First-principles data

compound, space group, case, theory, remark, result
molybdenum monocarbide, "P-6m2, No. 187", carbon-site nickel (NiC), r2SCAN, not checked against measurements, "Ni impurity formation energy, referenced to bulk Ni and diamond 4.82 eV"
trinickel silicide, "Pm-3m, No. 221", "silicon-site cadmium (CdSi), element-rich limits at μi = μi(pure element) or where a vacancy formation energy reaches zero, other compounds neglected", PBEsol on r2SCAN geometries, not checked against measurements, "solution energy of Cd under Ni-rich conditions, relative to bulk Cd 0.82 eV; solution energy of Cd under Si-rich conditions, relative to bulk Cd 2.94 eV"
vanadium aluminum carbide, "P6_3/mmc, No. 194", lithium at an interstitial site (Li_i), PBEsol on r2SCAN geometries, not checked against measurements, solution energy of Li relative to bulk Li 2.66 eV
Ru2Al3, "I4/mmm, No. 139", "aluminum-site zinc (ZnAl), lowest-energy inequivalent site", PBEsol on r2SCAN geometries, not checked against measurements, dissolution energy of Zn with elemental bulk Zn and Al as reference states 1.16 eV
hafnium carbide, "Fm-3m, No. 225", hafnium-site sodium (NaHf), optB86b-vdW on r2SCAN geometries, not checked against measurements, dissolution energy of Na with elemental bulk Na and Hf as reference states 7.21 eV
divanadium nitride, "P-31m, No. 162", lithium at an interstitial site (Li_i), r2SCAN, not checked against measurements, solution energy of Li relative to bulk Li 3.85 eV
a-ZrSiO4, -, "one N2 molecule, energetically preferred site in one glass model, centered 2.47 Å from the nearest atom of the unperturbed network, closest approach N–O at 2.62 Å", r2SCAN+rVV10, not checked against measurements; a learned potential made the glass, "dissolution energy (referenced to the free gas, negative if favorable) 0.18 eV; E_sol(with ZPE) − E_sol(without ZPE) 0.05 eV"
"interstitial Fe impurity in hydrogenated silicon carbonitride dielectric (amorphous SiCN:H, [H] = 39 at.%)", -, "-1 charge state, Fermi level at the middle of the gap, averaged over supercells using the most stable site in each", HSE06 on r2SCAN geometries, not checked against measurements; the glass is a bond-switching model, E_sol (ref. free Fe atom) -0.97 eV
tantalum nitride, "P-62m, No. 189", "tantalum-site silver (AgTa), most stable of the symmetry-inequivalent sites, chemical-potential limits from the pure elements or the onset of spontaneous vacancies, other compounds neglected", r2SCAN, not checked against measurements; may not be converged with the cell's size, "solution energy of Ag under Ta-rich conditions, relative to bulk Ag 4.73 eV; solution energy of Ag under N-rich conditions, relative to bulk Ag 2.04 eV"
tantalum, "Im-3m, No. 229", rhodium at an interstitial site (Rh_i), RPBE on r2SCAN geometries, not checked against measurements, solution energy of Rh relative to bulk Rh 2.66 eV
CuAl2, I4/mcm, La on Cu's site, PBEsol on r2SCAN geometries, "not checked against measurements; the whole cell distorts, so it may depend on the cell's size", dissolution energy of La with elemental bulk La and Cu as reference states 3.16 eV
dinickel silicide, "Pnma, No. 62", silicon-site molybdenum (MoSi), PBEsol on r2SCAN geometries, not checked against measurements, dissolution energy of Mo with elemental bulk Mo and Si as reference states 2.98 eV